Simulation summary

AlN2Sc in P4/nmm, (101)-oriented surface, 11.5 Å film / r²SCAN+rVV10 / γ_surf: 3.20 J/m^2
W5As4 in I4/m, (110) surface, 6.8 Å film / PBEsol / γ_surf: 1.31 J/m^2
Au2Sc2Zn3 in C2/m, (100)-oriented surface, 13.2 Å film / PET-OMAD-S (machine-learned potential) / γ_surf: 1.34 J/m^2
MoNi2Zn in P4/mmm, (110) surface, 5.6 Å film / r²SCAN+rVV10 / γ_surf: 2.77 J/m^2
AuBaSn3 in I4mm, (100)-oriented surface, 5.0 Å film / HSE12+SOC (remark: doubtful: it includes the strain energy of another functional's geometry) / γ_surf: 0.53 J/m^2
CInZr6 in R-3, (11-20)-oriented surface, 12.8 Å film / PET-OMAD-S (machine-learned potential) / γ_surf: 1.61 J/m^2
CoNi5Zn6 in Cmmm, (010) surface, 5.8 Å film / PBEsol / γ_surf: 1.91 J/m^2
Ca3Ag3AsSb2 in P-62m, (10-10) surface, 12.7 Å film / PBEsol / γ_surf: 0.89 J/m^2
BaF4Mn in Cmc21, (010)-oriented surface, 22.6 Å film / r2SCAN (remark: not the ground state) / γ_surf: 0.38 J/m^2
As5HfLa4 in I4, (100)-oriented surface, 9.4 Å film / r2SCAN / γ_surf: 0.93 J/m^2
Ga2La3Ni4 in C2/m, (010)-oriented surface, 8.4 Å film / PET-OMat-S (machine-learned potential) / γ_surf: 1.05 J/m^2
AsIrZr in P-6m2, (11-20)-oriented surface, 4.3 Å film / PBEsol / γ_surf: 1.87 J/m^2
B4TiZr in P6/mmm, (11-20)-oriented surface, 9.3 Å film / SevenNet-l3i5 (machine-learned potential) / γ_surf: 2.73 J/m^2
CaMn2NP in Cmcm, (100)-oriented surface, 3.6 Å film / PET-OMat-S (machine-learned potential) / γ_surf: 1.49 J/m^2
Sr2CaBN3 in P4/mmm, (110) surface, 7.8 Å film / HSE06 / γ_surf: 0.51 J/m^2
δ-Al3Ni2 in P-3m1, (11-20) surface, 6.0 Å film / PBEsol / γ_surf: 1.88 J/m^2